With HSE06@PBE, we obtain for GeMgO4Zn [#24] a computed VBM–CBM gap of 4.24 eV. With PBE, we obtain for CoLa2Ni [#160] (external pressure of 6 GPa) a mean density of states in a window of roughly ±0.2 eV centred on E_F of 1.234 states/eV per atom. With PET-OMAD-S (machine-learned potential), we obtain for monoclinic dirubidium molybdate (+2.25% strain along the [100] axis, no transverse cell relaxation) an energy relative to the unstrained structure of 1.359 meV per atom and a uniaxial normal stress (compression negative) of 0.915 GPa. With PBEsol, we obtain for CuMgO2 [#166] a density of 5.328 g/cc, a mean nearest-neighbour (NN) spacing of 2.097 Å, a unit-cell parameter a of 2.998 Å, a lattice parameter c of 14.40 Å and an avg. NN distance at the Cu site (6 neighbors) of 2.124 Å.